Within HSE06, rhombohedral MgHgP2S6 [R3] is found to have a calculated minimum vertical gap between the valence and conduction bands of 2.96 eV.
rhombohedral LiTl2YCl6 [R-3] was studied in HSE06, where its calculated minimum vertical gap between the valence and conduction bands equals 5.30 eV.
cubic Pb(BH4)2 [Pa-3] was studied in HSE06, where its calculated minimum vertical gap between the valence and conduction bands equals 4.49 eV.
monoclinic LiWO3(OH)·H2O [P21] was studied in HSE06, where its calculated minimum vertical gap between the valence and conduction bands equals 3.79 eV.
tetragonal ordered Cd0.5Zn0.5Te [I-42d] was studied in HSE06, where its calculated minimum vertical gap between the valence and conduction bands equals 1.88 eV.
triclinic In3CrO6 [P1] was studied in r2SCAN+U, where its calculated minimum vertical gap between the valence and conduction bands equals 1.39 eV.
monoclinic CuScTe2 [C2/m] was studied in HSE06+D3, where its calculated minimum vertical gap between the valence and conduction bands equals 0.78 eV and its density ρ equals 6.37 g cm⁻³.
Within HSE06, SbO2F [C2/c] is found to have a calculated minimum vertical gap between the valence and conduction bands of 3.48 eV.
orthorhombic NbI3Cl2 [Imm2] was studied in HSE06, where its calculated minimum vertical gap between the valence and conduction bands equals 2.21 eV.
Within HSE06, cubic KSi (potassium silicide) [P-43n] is found to have a calculated minimum vertical gap between the valence and conduction bands of 1.82 eV.
triclinic stannous pyrophosphate was studied in HSE06, where its calculated minimum vertical gap between the valence and conduction bands equals 4.50 eV.
Ge2Br3Cl [P21] was studied in HSE06, where its calculated minimum vertical gap between the valence and conduction bands equals 2.61 eV.
orthorhombic CsPS2F2 [Amm2] was studied in HSE06, where its calculated minimum vertical gap between the valence and conduction bands equals 4.75 eV.
Within HSE06, LiGaTeS [I212121] is found to have a calculated minimum vertical gap between the valence and conduction bands of 3.00 eV and a calculated band gap with SOC of 2.80 eV.
Within HSE06, monoclinic Na2TiO3 [C2/m] is found to have a calculated minimum vertical gap between the valence and conduction bands of 4.82 eV and a density ρ of 3.53 g cm⁻³. Experimentally, Na2TiO3 (phase not stated) has a density of 3.19 g/cm³.
Within r²SCAN, orthorhombic Ge2SCl2 [Cmcm] is found to have a calculated minimum vertical gap between the valence and conduction bands of 0.73 eV.
Within HSE06, monoclinic RbLiSiO3 [Cc] is found to have a calculated minimum vertical gap between the valence and conduction bands of 6.41 eV.
Within HSE06, triclinic GaB2F7 [P1] is found to have a calculated minimum vertical gap between the valence and conduction bands of 6.72 eV.
half-Heusler ScPdSb was studied in r²SCAN, where its calculated minimum vertical gap between the valence and conduction bands equals 1.20 eV.
Within r2SCAN+rVV10, rhombohedral Mg2RuH6 [R-3] is found to have a calculated minimum vertical gap between the valence and conduction bands of 3.52 eV.
Within HSE06, tetragonal LiMnAs [P4/nmm] is found to have a calculated minimum vertical gap between the valence and conduction bands of 1.82 eV.
orthorhombic SiAsH [Cmc21] was studied in HSE06+D3, where its calculated minimum vertical gap between the valence and conduction bands equals 2.76 eV, its density ρ equals 3.55 g cm⁻³ and its energy above the lowest-energy combination of other phases equals 27 meV/atom.
monoclinic NaLiWO4 [Cc] was studied in r²SCAN, where its calculated minimum vertical gap between the valence and conduction bands equals 5.60 eV.
Within HSE06, rhombohedral LiBeF3 (lithium trifluoroberyllate) [R-3] is found to have a calculated minimum vertical gap between the valence and conduction bands of 9.83 eV.